DFT results

We ran r2SCAN on the L12 Al3Sc(111) / MnP-type NiSi(010) junction (listed from the bottom up, strained by up to 1.9%, each crystal's close-packed rows turned from the last one's by 14°) (remark: an idealized interface) and found that its net charge per unit area of the bottom Al3Sc from Bader analysis is 8.3 e/nm² and its net Bader charge per unit area on the top NiSi is -8.3 e/nm².
When the L12 Al3Sc(111) / about 10 Å of melt-quenched TiN / L12 Al3Sc(111) junction (lowest-energy pick from 3 small samples, bottom up, close-packed rows parallel, leads twinned with respect to each other) is calculated with r2SCAN (remark: a learned potential made the glass; the film has reacted with the leads), the net charge per unit area of the bottom Al3Sc from Bader analysis is 15.2 e/nm², the electrons lost per unit area by the TiN (Bader analysis, negative if gained) is -19.3 e/nm² and the net Bader charge per unit area on the top Al3Sc is 4.1 e/nm².
When the L12 Al3Sc(111) / Si-terminated fluorite CoSi2(111) junction (from bottom to top, interface supercell of 3:7 surface cells, strain no more than 0.3%, close-packed rows 11° off those of the crystal before) is calculated with r2SCAN (remark: an idealized interface), the net charge per unit area of the bottom Al3Sc from Bader analysis is 7.3 e/nm² and the net Bader charge per unit area on the top CoSi2 is -7.3 e/nm².
When the L12 Al3Sc(111) / 4 atomic planes of hcp Ru(0001) / L12 Al3Sc(111) junction (stack listed bottom to top, 3:13:3 surface unit cells, maximum strain 1.8%, twist between close-packed rows of successive crystals 16° then 16°, leads aligned) is calculated with r2SCAN (remark: an idealized interface), the net charge per unit area of the bottom Al3Sc from Bader analysis is 9.9 e/nm², the Q_Bader/A of the Ru is -19.8 e/nm² and the net Bader charge per unit area on the top Al3Sc is 9.9 e/nm².